r²SCAN predicts that a neutral La vacancy in LaYZnAl (space group F-43m) (32-atom cell) has a density of states within about 0.4 eV of the Fermi energy of 0.715 states/eV per atom.
HISS gives Ag substituting for Pt (site 1 of 2) in Ti6Pt7Al16 (space group Fm-3m) (1 in 7) a density of states within about 0.4 eV of the Fermi energy of 0.209 states/eV per atom.
HSE12s gives Fe substituting for Co in Ru2CoAl3 (space group I4/mmm) (12.5% Fe) a density of states within about 0.4 eV of the Fermi energy of 0.258 states/eV per atom, a spin polarization near the Fermi level of -14.47 %, a total spin moment per cell of 10.98 Bohr magnetons and a largest local spin magnetic moment μ_spin of 3.262 Bohr magnetons.
r2SCAN+rVV10 predicts that Ca3LaSn12 (space group P4/mmm) has a density of states within about 0.4 eV of the Fermi energy of 0.425 states/eV per atom.
AM05 predicts that MnGa2 (space group P4/mmm, no. 123) has a density of states within about 0.4 eV of the Fermi energy of 0.560 states/eV per atom, a spin polarization near the Fermi level of -0.90 % and a largest local spin magnetic moment μ_spin of 1.630 Bohr magnetons.
HSE predicts that a neutral S vacancy (next to 3 Pb) in PbSnS2 (space group P3m1) (36-atom cell) has a density of states within about 0.4 eV of the Fermi energy of 0.069 states/eV per atom.
BEEF-vdW gives Ta2Pd9Zn (space group P4/mmm, no. 123) (remark: doubtful) a density of states within about 0.4 eV of the Fermi energy of 0.608 states/eV per atom.
HSE predicts that Pb substituting for Ti in TiB (space group Pnma) (25% Pb) has a density of states within about 0.4 eV of the Fermi energy of 0.221 states/eV per atom.
GGA-PBEsol predicts that a neutral Co vacancy in CoCu2Al4 (space group R-3m) (28-atom cell) has a density of states within about 0.4 eV of the Fermi energy of 0.478 states/eV per atom, a total spin moment per cell of 0.000 Bohr magnetons and a largest local spin magnetic moment μ_spin of 0.000 Bohr magnetons.
r²SCAN predicts that Mg5NiRh5P (space group C2/m, no. 12) (pair in the close arrangement) has a density of states within about 0.4 eV of the Fermi energy of 0.303 states/eV per atom and a pair binding energy (negative = bound) of 0.102 eV.
HSE gives LaYSn2 (space group Pm) a density of states within about 0.4 eV of the Fermi energy of 0.528 states/eV per atom, a Voigt–Reuss–Hill shear modulus of 36.72 GPa, a Young's modulus E in the Hill approximation of 92.68 GPa, an energy of mixing ΔE_mix (reference states: LaSn and YSn, both in space group Cmcm) of 22.82 meV per atom, a Poisson's ratio (Voigt–Reuss–Hill average) of 0.262 and an aggregate compressional wave velocity VP of 4.187 km s⁻¹.
GAM gives Zr5Ti2N7 (space group I4/mmm) a density of states within about 0.4 eV of the Fermi energy of 0.412 states/eV per atom.
r2SCAN+rVV10 gives a neutral Sn-on-Rh antisite (site 1 of 3) in Sr2Rh4AgSn3 (space group P-4m2, no. 115) (supercell size: 30 atoms) a density of states within about 0.4 eV of the Fermi energy of 0.499 states/eV per atom.
mBEEF predicts that ordered W0.125Mo0.875 (space group P4/mmm, no. 123) has a density of states within about 0.4 eV of the Fermi energy of 0.615 states/eV per atom.
HSE predicts that a substitutional Co impurity at the Cu site (8-fold site) in CuFeSb (space group R3m, no. 160) (site fraction 1/8) has a density of states within about 0.4 eV of the Fermi energy of 0.306 states/eV per atom, a spin polarization near the Fermi level of -12.94 % and a largest local spin magnetic moment μ_spin of 3.168 Bohr magnetons.
mBEEF gives ZrNi2Si2 (space group I4/mmm, no. 139) a density of states within about 0.4 eV of the Fermi energy of 0.573 states/eV per atom.